When GaAlAs<sub>2</sub> (P-4m2) doped with carbon to 6.8×10²⁰ cm⁻³ (3.12% of the arsenic sites) (ordered alloy, periodic array of neutral dopants, at the undoped r2SCAN lattice, no spin-orbit coupling) is calculated with r²SCAN (remark: the same calculation in HSE06 missed its lab check), the theoretical doped-minus-undoped band gap difference using the host-like band edges is -0.031 eV.
When a missing Si atom adjacent to a P atom occupying a Si lattice site in alpha-quartz O<sub>2</sub>Si (space group P3<sub>2</sub>21) (net spin 2 μB at charge +1 and 1 μB at charge 0) is calculated with HSE (remark: one vibration describes it poorly; from an extrapolated curve; such barriers missed their lab check, and real ones can be far lower), the classical electron capture barrier at charge +1 from the configuration coordinate diagram is 0.39 eV.